{"formula": "Si₅₂N₅₆H₁₆ model of Si-rich a-SiN:H with 13% hydrogen content", "case": "reaction Si-N + H2 → Si-H + H-N of one molecule with one Si-N bond, at one 1.85 Å bond picked for a low transition state, with the attacked Si bonded to 4 N, and the leaving N to 3 Si at angles of 110° and 131° to the bond", "xc": "r²SCAN+rVV10", "remark": "this method missed its lab check on reaction energies; the glass is a bond-switching model", "Gibbs free energy of reaction at 25 °C with each gas at 1 bar [eV]": 0.16, "Gibbs free energy of reaction at 400 °C with each gas at 1 bar [eV]": 0.66, "Gibbs free energy of reaction at 900 °C with each gas at 1 bar [eV]": 1.33}
{"formula": "gaseous AlHFCl", "case": "name: chlorofluorohydridoaluminium", "xc": "binary-encounter-Bethe (BEB) theory on Hartree-Fock orbitals with an ωB97M-V threshold", "remark": "not checked against measurements", "total electron-impact ionization cross section at 200 eV [Å²]": 5.28, "total electron-impact ionization cross section at 500 eV [Å²]": 3.14, "total electron-impact ionization cross section at 1000 eV [Å²]": 1.91}
{"formula": "slab model of the orthorhombic Pca21 HfO₂ (111) surface (free-standing, 5 cation layers)", "case": "polar axis c, with 1 × (NH2⁻ added on the positive face and H⁺ added on the negative face) per 45 Å² cell", "xc": "r²SCAN+rVV10", "remark": "not checked against measurements", "cation-plane spacing d(1–2), numbered inwards from the face at the positive end of the polarisation [Å]": 2.955, "cation-plane spacing d(2–3), numbered inwards from the face at the positive end of the polarisation [Å]": 2.932, "cation-plane spacing d(3–4), numbered inwards from the face at the positive end of the polarisation [Å]": 2.942, "cation-plane spacing d(4–5), numbered inwards from the face at the positive end of the polarisation [Å]": 2.927}
{"formula": "Ruddlesden-Popper Sr4Ti3O10 with 4 Ca for Sr in 2 formula units", "case": "lowest arrangement found, stress-free, space group Aea2", "xc": "HSE06 on r²SCAN+rVV10 geometries", "remark": "not checked against measurements; the Ruddlesden-Popper cell can't hold tilts that may lower it", "calculated band gap [eV]": 3.58}
{"formula": "gaseous MoO⁻", "case": "quartet, anion of: molybdenum monoxide", "xc": "B2GP-PLYP-D3(BJ)//ωB97X-D3(BJ)", "remark": "a ground state's spin is unsure", "electronic energy difference (sextet minus quartet) [eV]": 0.15}
{"formula": "Al adatom on free-standing single-layer 1T-PtSe₂ with a V_Pt monovacancy", "xc": "r²SCAN+rVV10", "remark": "this method missed its lab check; a much deeper state that heals the lattice may be missing; a lower state that displaces an atom of the sheet isn't counted", "depth of the deepest binding site below the free-atom energy (positive if bound) [eV]": 4.62, "energy relative to bulk Al at its deepest site [eV]": -0.89, "most favorable site energy, adatom on the perfect sheet as reference [eV]": -2.69}
{"formula": "Si–N bond cleavage in Si(CH₃)(NH₂)₂-NHSiH₃ (a cluster model of SiCN) by OH⁻ in aqueous solution", "case": "3 further explicit waters, etchant at 1 mol/L, associative path", "xc": "ωB97M-V/SMD//B3LYP-D4", "remark": "this method missed its lab check", "Gibbs free energy of the reactant complex relative to the separated reactants at 25 °C [kJ/mol]": 28.8, "first transition-state free energy referenced to the reactants at infinite separation (silicon–oxygen bond formation, 25 °C) [kJ/mol]": 63.9, "free energy of the adduct intermediate relative to the isolated reactants at 25 °C [kJ/mol]": 54.3, "Gibbs free energy of TS2 (Si–N bond cleavage with H transfer) relative to the separated reactants at 25 °C [kJ/mol]": 73.7, "Gibbs free energy of the product complex relative to the separated reactants at 25 °C [kJ/mol]": -20.8}
{"formula": "H-terminated Si₀.₅Ge₀.₅(100)-(2×1) (one H per dimer atom) after addition of 0.8 HF per nm²", "case": "recoil ejection of GeH2 from the surface, kick along the outward normal to the group GeH2 as a whole, which has 1 Ge-Si and 1 Ge-Ge bonds to the surface and whose Ge lies 1.38 Å below the highest atom, 1.22 nm² cell at 0 K", "xc": "r²SCAN", "remark": "not checked against measurements", "energy cost of removing a neutral GeH₂ group with both fragment and surface held rigid [eV]": 4.33}